* amorphous phase of In-Ga-Zn-O with 1:3:6 cation stoichiometry, Zn atom (bonded to 4 O; 2.97 Å from the defect) at interstitial H (charge +1; as a hydroxyl; nearest metals Zn at 2.4 Å, Zn at 2.4 Å, Zn at 2.5 Å, Ga at 2.6 Å and Zn at 2.6 Å): DFT-r2SCAN (remark: such values missed their lab check; a learned potential made the glass) quadrupole coupling C_Q of ⁶⁷Zn -14.4 MHz, field-gradient asymmetry η 0.76